Computed values

We ran r²SCAN on a (111)-oriented Heusler Pd2MnGe surface [Fm-3m] (top layer a half layer of Ge, then Pd) and found that its E_surf is 1.30 J/m². We ran r2SCAN+U on a (100)-oriented AlTiW2O8 surface [P-1] (top layer 3 O, then O) and found that its E_surf is 1.42 J/m². When the (100) surface of BaLa2Te4 [Cmcm] (ending in BaLa2Te4 over BaLa2Te4) is calculated with r2SCAN+rVV10, the E_surf is 0.72 J/m². When a (201)-oriented Sr3AlSb3 surface [Cmce] (top layer Sr, then Sb, Sr, Sb, Al, Sr, Sb and Sr) is calculated with r2SCAN+rVV10, the E_surf is 0.69 J/m².